According to r²SCAN+rVV10, an isolated Mo adatom on Ru(0001) under 1.5% biaxial compressive strain (remark: not checked against measurements) has a hopping barrier along the easiest diffusion direction of 0.590 eV.
At the transition-state theory on optB88-vdW//r²SCAN+rVV10 level, the reaction HfCpCl3 → Hf(C5H5)Cl2* + Cl* (HfCpCl3 = trichloro(cyclopentadienyl)hafnium) on hydroxylated m-ZrO2(-111) with 4.5 bridging OH/nm² (1.33 nm² cell, gas at 10 Pa) (remark: r2SCAN+rVV10 missed its lab check on sticking probabilities; includes a rearrangement of the surface; the product can fall back, so it assumes a further step that takes 1 s) shows a log10 of the site-normalised net rate (s⁻¹) at 150 °C, parallel reactions not considered of 1.6, a log10 of the site-normalised net rate (s⁻¹) at 250 °C, parallel reactions not considered of 1.2, a log10 of the site-normalised net rate (s⁻¹) at 350 °C, parallel reactions not considered of 0.9 and a log10 of the site-normalised net rate (s⁻¹) at 450 °C, parallel reactions not considered of 0.7.
According to detailed balance with unit sticking on optB88-vdW//rev-vdW-DF2, PH3 on the (111) surface of copper (remark: the same calculation in rev-vdW-DF2 missed its lab check on binding energies) has a lg(k_des/s⁻¹) at T = 200 °C of 7.5, a lg(k_des/s⁻¹) at T = 300 °C of 8.7 and a lg(k_des/s⁻¹) at T = 400 °C of 9.5.
According to LAK on r²SCAN geometries, an H atom (neighbours Zn at 1.58 Å (which has 2 O), Ga at 1.85 Å (4 O); nearest O at 2.48 and 2.56 Å) at an O vacancy holding one H (charge 0; as H on metal; the missing O was bonded to 1 Ga and 3 Zn; nearest metals Ga at 1.7 Å, Zn at 2.1 Å, Zn at 2.1 Å, Zn at 2.5 Å and Ga at 3.2 Å) in amorphous gallium zinc oxide with an atomic Ga:Zn ratio of 1:5 (remark: not checked against measurements; a learned potential made the glass; this form is never the stable one in HSE06) has an isotropic ¹H HFCC of 43.2 MHz, a weakest principal hyperfine coupling to the hydrogen-1 nucleus of 40.9 MHz, a ¹H A-tensor principal value (middle by absolute value) of 42.8 MHz and a strongest principal hyperfine coupling to the hydrogen-1 nucleus of 45.8 MHz.